Simulation summary

Q: What does transition-state theory on HSE06-D3(BJ)//r2SCAN+rVV10 give for the reaction GeH3CH3(g) → GeH2CH3* + H* (dissociative adsorption) at neighbouring atoms of two dimers in one row (bare Si and bare Si) on otherwise H-passivated Si(001)-2×1 surface (2.36 nm² supercell) (remark: r2SCAN+rVV10 missed its lab check on barriers)?
A: The log10 of the rate of crossing the barrier in s⁻¹ (from the gas at 1 Torr, per free site, 400 °C) is 4.2, the log10 of the rate of crossing the barrier in s⁻¹ (from the gas at 1 Torr, per free site, 600 °C) is 3.7, the log10 of the rate of crossing the barrier in s⁻¹ (from the gas at 1 Torr, per free site, 800 °C) is 3.5, the log10 of the rate of crossing the barrier in s⁻¹ (from the gas at 1 Torr, per free site, 1000 °C) is 3.3, the log10 of the rate constant of crossing the barrier in s⁻¹ (from the adsorbed state, 400 °C) is 11.3 and the log10 of the rate constant of crossing the barrier in s⁻¹ (from the adsorbed state, 600 °C) is 11.4.

Task: estimate the transition-state theory on rev-vdW-DF2//r2SCAN+rVV10 result for the etch step (*Ge)GeH(OH)2 + HCl(g) → *GeH + GeHCl(OH)2(g) (HCl breaking the last Ge-Ge back bond) on Ge(111) surface with each topmost Ge atom bonded to one H atom (cell area 1.25 nm²) (remark: r2SCAN+rVV10 missed its lab check on barriers).
Answer: log10 of the rate of crossing the barrier in s⁻¹ (from the gas at 1 Torr, per free site, 25 °C) -14.4, log10 of the rate of crossing the barrier in s⁻¹ (from the gas at 1 Torr, per free site, 250 °C) -7.3, log10 of the rate of crossing the barrier in s⁻¹ (from the gas at 1 Torr, per free site, 600 °C) -3.4, log10 of the rate constant of crossing the barrier in s⁻¹ (from the adsorbed state, 25 °C) -10.3, log10 of the rate constant of crossing the barrier in s⁻¹ (from the adsorbed state, 250 °C) -0.7 and log10 of the rate constant of crossing the barrier in s⁻¹ (from the adsorbed state, 600 °C) 4.4

Task: estimate the transition-state theory on RPBE//r2SCAN+rVV10 result for the etch step (*O)3SiF + FNO(g) → (*O)2SiF2 + *ONO (FNO breaking the Si-O back bond) on amorphous SiO$_{2}$ slab carrying 4.1 F atoms per nm² of surface (at the Si atom initially bonded to one F (1.56 Å) and three O (1.61, 1.62, 1.64 Å), 1.64 Å bond cleaved, 1.45 nm² surface cell) (remark: r2SCAN+rVV10 missed its lab check on barriers; a lower path may exist; one patch of a glass that a learned potential made; one site of one small amorphous model; the surface is metastable, as it has a lower form).
Answer: log10 of the rate of crossing the barrier in s⁻¹ (from the gas at 1 Torr, per free site, 25 °C) -16.2, log10 of the rate of crossing the barrier in s⁻¹ (from the gas at 1 Torr, per free site, 250 °C) -8.7 and log10 of the rate of crossing the barrier in s⁻¹ (from the gas at 1 Torr, per free site, 600 °C) -4.5

Task: estimate the transition-state theory on r2SCAN+rVV10 result for the reaction GeH4(g) → GeH3* + H* (dissociative adsorption; GeH3 goes to the N atom and H to the In atom) at two bonded surface atoms (bare In and bare N) on clean InN(11$\bar{2}$0) surface (1.40 nm² supercell) (remark: this method missed its lab check on barriers).
Answer: log10 of the rate of crossing the barrier in s⁻¹ (from the gas at 1 Torr, per free site, 400 °C) 1.7, log10 of the rate of crossing the barrier in s⁻¹ (from the gas at 1 Torr, per free site, 550 °C) 1.9, log10 of the rate of crossing the barrier in s⁻¹ (from the gas at 1 Torr, per free site, 700 °C) 2.1, log10 of the rate constant of crossing the barrier in s⁻¹ (from the adsorbed state, 400 °C) 7.9, log10 of the rate constant of crossing the barrier in s⁻¹ (from the adsorbed state, 550 °C) 8.6 and log10 of the rate constant of crossing the barrier in s⁻¹ (from the adsorbed state, 700 °C) 9.1

Q: What does transition-state theory on r2SCAN+rVV10 give for the etch step (*Si)3CH + NF2(g) → (*Si)3C• + NHF2(g) (NF2• taking H) on SiC (4H polytype, (000$\bar{1}$) surface, each top C singly H-terminated) (cell area 0.98 nm²) (remark: this method missed its lab check on barriers; on the hexagonally stacked one of this polytype's two terraces; semilocal DFT tends to lower or remove radicals' barriers; the products lie above the transition state)?
A: The log10 of the rate of crossing the barrier in s⁻¹ (from the gas at 1 Torr, per free site, 25 °C) is -7.8, the log10 of the rate of crossing the barrier in s⁻¹ (from the gas at 1 Torr, per free site, 250 °C) is -3.3, the log10 of the rate of crossing the barrier in s⁻¹ (from the gas at 1 Torr, per free site, 600 °C) is -0.7, the log10 of the rate constant of crossing the barrier in s⁻¹ (from the adsorbed state, 25 °C) is -0.2 and the log10 of the rate constant of crossing the barrier in s⁻¹ (from the adsorbed state, 250 °C) is 4.8.

Task: estimate the transition-state theory on RPBE//r2SCAN+rVV10 result for the etch step CCl4(g) → CCl3 (near the surface, with no covalent bond to it) + Cl (on 1 Ga) (CCl4 breaking its C-Cl bond) on bare GaP(110) (1.25 nm² cell) (remark: not checked against measurements).
Answer: log10 of the rate of crossing the barrier in s⁻¹ (from the gas at 1 Torr, per free site, 25 °C) -14.0, log10 of the rate of crossing the barrier in s⁻¹ (from the gas at 1 Torr, per free site, 250 °C) -7.0 and log10 of the rate of crossing the barrier in s⁻¹ (from the gas at 1 Torr, per free site, 600 °C) -3.0

Task: estimate the transition-state theory on rev-vdW-DF2//r2SCAN+rVV10 result for the etch step CH3F(g) → CH3 (on 1 O) + F (on 1 Hf), with the surface's O-Hf formed, and Hf-O parted (CH3F breaking its C-F bond) on clean a-HfO$_{2}$ (1.19 nm² supercell) (remark: not checked against measurements; one patch of a glass that a learned potential made).
Answer: log10 of the rate of crossing the barrier in s⁻¹ (from the gas at 1 Torr, per free site, 250 °C) 0.0, log10 of the rate of crossing the barrier in s⁻¹ (from the gas at 1 Torr, per free site, 600 °C) 0.9, log10 of the rate constant of crossing the barrier in s⁻¹ (from the adsorbed state, 25 °C) -4.2, log10 of the rate constant of crossing the barrier in s⁻¹ (from the adsorbed state, 250 °C) 2.8 and log10 of the rate constant of crossing the barrier in s⁻¹ (from the adsorbed state, 600 °C) 6.6

Task: estimate the transition-state theory on RPBE//r2SCAN+rVV10 result for the reaction Zn(CH3)2(g) → ZnCH3* + CH3* (dissociative adsorption; ZnCH3 goes to the Sb atom and CH3 to the Ga atom) at two bonded surface atoms (bare Ga and bare Sb) on clean GaSb(110) (1.58 nm² cell) (remark: r2SCAN+rVV10 missed its lab check on barriers).
Answer: log10 of the rate of crossing the barrier in s⁻¹ (from the gas at 1 Torr, per free site, 400 °C) -2.4, log10 of the rate of crossing the barrier in s⁻¹ (from the gas at 1 Torr, per free site, 550 °C) -1.6 and log10 of the rate of crossing the barrier in s⁻¹ (from the gas at 1 Torr, per free site, 700 °C) -1.0

Q: What does transition-state theory on RPBE//r2SCAN+rVV10 give for the etch step F2(g) → F (near the surface, with no covalent bond to it) + F (on 1 Mo) (F2 breaking its F-F bond) on clean α-MoO$_{3}$(010) surface (1.29 nm² supercell) (remark: not checked against measurements; the slab may be too thin)?
A: The log10 of the rate of crossing the barrier in s⁻¹ (from the gas at 1 Torr, per free site, 25 °C) is -19.4, the log10 of the rate of crossing the barrier in s⁻¹ (from the gas at 1 Torr, per free site, 250 °C) is -10.0 and the log10 of the rate of crossing the barrier in s⁻¹ (from the gas at 1 Torr, per free site, 600 °C) is -4.9.

Q: What does transition-state theory on HSE06-D3(BJ)//r2SCAN+rVV10 give for the etch step F2(g) → F (on a further Ge) + F (on its neighbour Ge and a further Ge), with the surface's Ge-Ge parted (the first reaction of F2 near the Si-Ge back bond of (*Ge)2SiF2; once the site has reacted with 1 F2) on Si$_{0.5}$Ge$_{0.5}$(100)-(2×1) with its dimer atoms each bearing one F (near the site: one Ge atom starts bonded to Si at 2.37, Ge at 2.43, Ge at 2.44, Ge at 2.44 Å, 1.22 nm² cell) (remark: r2SCAN+rVV10 missed its lab check on barriers; another bond may react more easily; one random arrangement of the alloy)?
A: The log10 of the rate of crossing the barrier in s⁻¹ (from the gas at 1 Torr, per free site, 25 °C) is 2.0, the log10 of the rate of crossing the barrier in s⁻¹ (from the gas at 1 Torr, per free site, 250 °C) is 2.6 and the log10 of the rate of crossing the barrier in s⁻¹ (from the gas at 1 Torr, per free site, 600 °C) is 3.0.

Q: What does transition-state theory on HSE06-D3(BJ)//r2SCAN+rVV10 with a CCSD(T) cluster correction give for the etch step (*N)2SiF2 + H2O(g) → (*N)SiF2(OH) + *NH (H2O breaking the Si-N back bond; once the site has reacted with 1 HF; the site also has a dative bond to *NH2) on (0001)-oriented β-Si$_{3}$N$_{4}$ capped with F and NH at respective areal densities of 6.0 and 6.0 per nm² (cell area 1.50 nm²) (remark: r2SCAN+rVV10 missed its lab check on barriers; a higher saddle may lie on the way; a lower path may exist)?
A: The log10 of the rate of crossing the barrier in s⁻¹ (from the gas at 1 Torr, per free site, 25 °C) is -14.1, the log10 of the rate of crossing the barrier in s⁻¹ (from the gas at 1 Torr, per free site, 250 °C) is -7.5, the log10 of the rate of crossing the barrier in s⁻¹ (from the gas at 1 Torr, per free site, 600 °C) is -4.0, the log10 of the rate constant of crossing the barrier in s⁻¹ (from the adsorbed state, 25 °C) is -9.8, the log10 of the rate constant of crossing the barrier in s⁻¹ (from the adsorbed state, 250 °C) is -1.1 and the log10 of the rate constant of crossing the barrier in s⁻¹ (from the adsorbed state, 600 °C) is 3.5.

Q: What does transition-state theory on HSE06-D3(BJ)//r2SCAN+rVV10 give for the reaction CCl4(g) → CCl3* + Cl* (dissociative adsorption; CCl3 goes to the P atom and Cl to the In atom) at two bonded surface atoms (bare In and bare P) on bare A face of InP(111) reconstructed with 2×2 periodicity (1.80 nm² supercell) (remark: r2SCAN+rVV10 missed its lab check on barriers)?
A: The log10 of the rate of crossing the barrier in s⁻¹ (from the gas at 1 Torr, per free site, 400 °C) is 0.2, the log10 of the rate of crossing the barrier in s⁻¹ (from the gas at 1 Torr, per free site, 550 °C) is 0.8, the log10 of the rate of crossing the barrier in s⁻¹ (from the gas at 1 Torr, per free site, 700 °C) is 1.1, the log10 of the rate constant of crossing the barrier in s⁻¹ (from the adsorbed state, 400 °C) is 6.9, the log10 of the rate constant of crossing the barrier in s⁻¹ (from the adsorbed state, 550 °C) is 8.0 and the log10 of the rate constant of crossing the barrier in s⁻¹ (from the adsorbed state, 700 °C) is 8.8.

Task: estimate the transition-state theory on ωB97M-V//r2SCAN+rVV10 result for the ligand transfer F* + SiCl3(CH3) → Cl* + SiFCl2(CH3), which hands Cl to a top Sc atom (originally bonded to 5 F) on 5-coordinated surface site of ScF$_{3}$ (100) (1.62 nm² supercell) (remark: r2SCAN+rVV10 missed its lab check on barriers; the barrier may be largely the molecule's release from another site).
Answer: log10 of the rate of crossing the barrier in s⁻¹ (from the gas at 1 Torr, per free site, 350 °C) 4.0, log10 of the rate constant of crossing the barrier in s⁻¹ (from the adsorbed state, 150 °C) 8.8, log10 of the rate constant of crossing the barrier in s⁻¹ (from the adsorbed state, 250 °C) 9.4 and log10 of the rate constant of crossing the barrier in s⁻¹ (from the adsorbed state, 350 °C) 9.8

Q: What does transition-state theory on rev-vdW-DF2//r2SCAN+rVV10 give for the ligand transfer O* + COCl2 → O-COCl* + Cl*, which hands Cl to a top Ti atom (originally bonded to 5 O) on bare rutile TiO2(110) (1.15 nm² cell) (remark: not checked against measurements; sensitive to the slab's thickness)?
A: The log10 of the rate of crossing the barrier in s⁻¹ (from the gas at 1 Torr, per free site, 150 °C) is 1.0, the log10 of the rate of crossing the barrier in s⁻¹ (from the gas at 1 Torr, per free site, 250 °C) is 0.8, the log10 of the rate of crossing the barrier in s⁻¹ (from the gas at 1 Torr, per free site, 350 °C) is 0.8, the log10 of the rate constant of crossing the barrier in s⁻¹ (from the adsorbed state, 150 °C) is 5.0, the log10 of the rate constant of crossing the barrier in s⁻¹ (from the adsorbed state, 250 °C) is 6.3 and the log10 of the rate constant of crossing the barrier in s⁻¹ (from the adsorbed state, 350 °C) is 7.2.

Task: estimate the transition-state theory on ωB97M-V//r2SCAN+rVV10 result for the etch step *Ga + *OH + HBr(g) → *Ga-Br + H2O(g) (HBr turning OH into H2O) on GaN(0001) surface with 3/4 ML OH and 1/4 ML H$_{2}$O atop the surface Ga atoms (1.05 nm² supercell) (remark: not checked against measurements; a higher saddle may lie on the way; other bonds change too; the polar slab has an unscreened field; the saddle covers only a later part of the step; the saddle may be that of another motion; the surface is metastable, as it has a lower form).
Answer: log10 of the rate of crossing the barrier in s⁻¹ (from the gas at 1 Torr, per free site, 250 °C) 4.7, log10 of the rate of crossing the barrier in s⁻¹ (from the gas at 1 Torr, per free site, 600 °C) 3.3, log10 of the rate constant of crossing the barrier in s⁻¹ (from the start of the path, 25 °C) 8.9, log10 of the rate constant of crossing the barrier in s⁻¹ (from the start of the path, 250 °C) 10.3 and log10 of the rate constant of crossing the barrier in s⁻¹ (from the start of the path, 600 °C) 11.0

Q: What does transition-state theory on HSE06-D3(BJ)//r2SCAN+rVV10 give for the reaction N2H4(g) → N2H3* + H* (dissociative adsorption; N2H3 goes to the Al atom and H to the N atom) at two bonded surface atoms (bare Al and bare N) on clean AlN(11$\bar{2}$0) surface (cell area 1.07 nm²) (remark: r2SCAN+rVV10 missed its lab check on barriers)?
A: The log10 of the rate of crossing the barrier in s⁻¹ (from the gas at 1 Torr, per free site, 1100 °C) is 4.2, the log10 of the rate of crossing the barrier in s⁻¹ (from the gas at 1 Torr, per free site, 1350 °C) is 3.9, the log10 of the rate of crossing the barrier in s⁻¹ (from the gas at 1 Torr, per free site, 1600 °C) is 3.6, the log10 of the rate constant of crossing the barrier in s⁻¹ (from the adsorbed state, 1100 °C) is 7.7, the log10 of the rate constant of crossing the barrier in s⁻¹ (from the adsorbed state, 1350 °C) is 8.7 and the log10 of the rate constant of crossing the barrier in s⁻¹ (from the adsorbed state, 1600 °C) is 9.5.

Task: estimate the transition-state theory on r2SCAN+rVV10 result for the reaction O-ZnMe* + H2O → O-Zn(OH)* + CH4 (co-reactant's ligand exchange; following O-H* + ZnMe2 → O-ZnMe* + CH4; the grafted Zn is bonded to one O and two OH of the surface) on hydroxyl-terminated β-Ga$_{2}$O$_{3}$(010), 5.8 terminal OH and 5.8 bridging OH per nm² (1.37 nm² supercell) (remark: this method missed its lab check on barriers).
Answer: log10 of the rate of crossing the barrier in s⁻¹ (from the gas at 1 Torr, per free site, 100 °C) -0.7, log10 of the rate of crossing the barrier in s⁻¹ (from the gas at 1 Torr, per free site, 200 °C) -0.3, log10 of the rate of crossing the barrier in s⁻¹ (from the gas at 1 Torr, per free site, 300 °C) -0.1, log10 of the rate of crossing the barrier in s⁻¹ (from the gas at 1 Torr, per free site, 400 °C) 0.2, log10 of the rate constant of crossing the barrier in s⁻¹ (from the adsorbed state, 100 °C) -0.6 and log10 of the rate constant of crossing the barrier in s⁻¹ (from the adsorbed state, 200 °C) 2.2

Q: What does transition-state theory on HSE06-D3(BJ)//r2SCAN+rVV10 with a CCSD(T) cluster correction give for the etch step (*C)2(*CH)CH + H2O(g) → (*C)(*CH)CH(OH) + *CH (H2O breaking the C-C back bond) on diamond(100)-(2×1), with one H on each dimer atom (cell area 1.01 nm²) (remark: r2SCAN+rVV10 missed its lab check on barriers)?
A: The log10 of the rate of crossing the barrier in s⁻¹ (from the gas at 1 Torr, per free site, 25 °C) is -89.3, the log10 of the rate of crossing the barrier in s⁻¹ (from the gas at 1 Torr, per free site, 250 °C) is -49.6, the log10 of the rate of crossing the barrier in s⁻¹ (from the gas at 1 Torr, per free site, 600 °C) is -28.4 and the log10 of the rate constant of crossing the barrier in s⁻¹ (from the adsorbed state, 25 °C) is -83.0.

Task: estimate the transition-state theory on rev-vdW-DF2//r2SCAN+rVV10 result for the ligand transfer F* + HCOOH → HCOO* + HF, which hands HCOO to a top Al atom (originally bonded to 2 O and 2 F) on fluorinated α-Al$_{2}$O$_{3}$(0001), θ(F) = 10.2 nm⁻² (1.37 nm² supercell) (remark: r2SCAN+rVV10 missed its lab check on barriers; a lower path may exist; the products lie above the transition state; the starting site has a lower form).
Answer: log10 of the rate of crossing the barrier in s⁻¹ (from the gas at 1 Torr, per free site, 350 °C) 3.3, log10 of the rate constant of crossing the barrier in s⁻¹ (from the adsorbed state, 150 °C) 0.0, log10 of the rate constant of crossing the barrier in s⁻¹ (from the adsorbed state, 250 °C) 2.5 and log10 of the rate constant of crossing the barrier in s⁻¹ (from the adsorbed state, 350 °C) 4.2

Task: estimate the transition-state theory on r2SCAN+rVV10 result for the etch step CHF3(g) → CHF2 (on 2 Zr) + F (on 1 Zr) (CHF3 breaking its C-F bond) on pristine ZrN(100) surface (1.36 nm² supercell) (remark: not checked against measurements; its electronic state is in doubt).
Answer: log10 of the rate of crossing the barrier in s⁻¹ (from the gas at 1 Torr, per free site, 25 °C) -0.3, log10 of the rate of crossing the barrier in s⁻¹ (from the gas at 1 Torr, per free site, 250 °C) 1.0, log10 of the rate of crossing the barrier in s⁻¹ (from the gas at 1 Torr, per free site, 600 °C) 1.9, log10 of the rate constant of crossing the barrier in s⁻¹ (from the adsorbed state, 25 °C) 3.1, log10 of the rate constant of crossing the barrier in s⁻¹ (from the adsorbed state, 250 °C) 7.4 and log10 of the rate constant of crossing the barrier in s⁻¹ (from the adsorbed state, 600 °C) 9.9

Q: What does transition-state theory on rev-vdW-DF2//r2SCAN+rVV10 give for the reaction O-ZnEt* + H2O → O-Zn(OH)* + C2H6 (co-reactant's ligand exchange; following O-H* + ZnEt2 → O-ZnEt* + C2H6; the grafted Zn is bonded to one O and one OH of the surface) on hydroxylated rutile SnO2(110), with 4.7 terminal OH and 4.7 bridging OH per nm² (1.29 nm² cell) (remark: r2SCAN+rVV10 missed its lab check on barriers; a lower path may exist; sensitive to the slab's thickness)?
A: The log10 of the rate of crossing the barrier in s⁻¹ (from the gas at 1 Torr, per free site, 100 °C) is -3.6, the log10 of the rate of crossing the barrier in s⁻¹ (from the gas at 1 Torr, per free site, 200 °C) is -2.6, the log10 of the rate of crossing the barrier in s⁻¹ (from the gas at 1 Torr, per free site, 300 °C) is -2.0, the log10 of the rate of crossing the barrier in s⁻¹ (from the gas at 1 Torr, per free site, 400 °C) is -1.5, the log10 of the rate constant of crossing the barrier in s⁻¹ (from the adsorbed state, 100 °C) is -1.3 and the log10 of the rate constant of crossing the barrier in s⁻¹ (from the adsorbed state, 200 °C) is 1.6.

Task: estimate the transition-state theory on r2SCAN+rVV10 result for the etch step (*NH)(*O)Si(OH)2 + H2O(g) → (*O)Si(OH)3 + *NH2 (H2O breaking the Si-N back bond, with a neighbouring group of the surface as the proton's relay; once the site has reacted with 1 H2O) on amorphous Si$_{2}$N$_{2}$O with NH$_{2}$, OH and NH surface densities of 1.7, 3.4 and 3.4 nm⁻², respectively (Si site with initial Si-O bond lengths of 1.62, 1.63 and 1.66 Å and Si-N of 1.71 Å, cleavage of the 1.71 Å bond, 1.18 nm² surface cell) (remark: this method missed its lab check on barriers; its edge-sharing tetrahedra may be unusually reactive; one patch of a glass that a learned potential made; one site of one small amorphous model; the surface is metastable, as it has a lower form).
Answer: log10 of the rate of crossing the barrier in s⁻¹ (from the gas at 1 Torr, per free site, 250 °C) -13.2, log10 of the rate of crossing the barrier in s⁻¹ (from the gas at 1 Torr, per free site, 600 °C) -7.1, log10 of the rate constant of crossing the barrier in s⁻¹ (from the adsorbed state, 25 °C) -25.8, log10 of the rate constant of crossing the barrier in s⁻¹ (from the adsorbed state, 250 °C) -9.5 and log10 of the rate constant of crossing the barrier in s⁻¹ (from the adsorbed state, 600 °C) -0.9

Q: What does transition-state theory on r2SCAN+rVV10 give for the reaction O-GaCl2* + H2O → O-GaCl(OH)* + HCl (co-reactant's ligand exchange; following O-H* + GaCl3 → O-GaCl2* + HCl; the grafted Ga is bonded to one O and one OH of the surface) on bixbyite In$_{2}$O$_{3}$(111) ALD starting surface with 3.4 bridging hydroxyls (OH) per nm² (1.78 nm² supercell) (remark: this method missed its lab check on barriers; a lower path may exist; the barrier may be largely the molecule's release from another site; the products lie above the transition state)?
A: The log10 of the rate of crossing the barrier in s⁻¹ (from the gas at 1 Torr, per free site, 300 °C) is 0.7, the log10 of the rate of crossing the barrier in s⁻¹ (from the gas at 1 Torr, per free site, 400 °C) is 1.1, the log10 of the rate constant of crossing the barrier in s⁻¹ (from the adsorbed state, 100 °C) is -4.0, the log10 of the rate constant of crossing the barrier in s⁻¹ (from the adsorbed state, 200 °C) is -0.2, the log10 of the rate constant of crossing the barrier in s⁻¹ (from the adsorbed state, 300 °C) is 2.3 and the log10 of the rate constant of crossing the barrier in s⁻¹ (from the adsorbed state, 400 °C) is 4.1.

Q: What does transition-state theory on RPBE//r2SCAN+rVV10 give for the reaction H2O(g) → OH* + H* (dissociative adsorption; OH goes to the Sn atom and H to the Ge atom) at the two atoms of one dimer (bare Ge and bare Sn) on otherwise H-passivated Ge(001)-2×1 surface (2.56 nm² supercell) (remark: r2SCAN+rVV10 missed its lab check on barriers)?
A: The log10 of the rate of crossing the barrier in s⁻¹ (from the gas at 1 Torr, per free site, 300 °C) is -4.8, the log10 of the rate of crossing the barrier in s⁻¹ (from the gas at 1 Torr, per free site, 400 °C) is -3.7 and the log10 of the rate of crossing the barrier in s⁻¹ (from the gas at 1 Torr, per free site, 500 °C) is -2.9.